DFT results

SrLi2GeS2Se2 in C2, (001) plane strained biaxially by -1%; RS-DDH; computed min. direct gap: 3.011 eV
ordered AgI0.25Cl0.75 in Pm-3m; r2SCAN; hole effective mass (harmonic mean over directions): 0.475 m0
LaPd2Pt2Ag in Imm2; SevenNet-0 (machine-learned potential); formation energy from the elements: -0.65 eV per atom
Pd4PtAg4 in I4/mmm, uniaxial strain ε = -1% along [001]; PET-OMat-S (machine-learned potential); cell volume per atom: 16.3 A^3/atom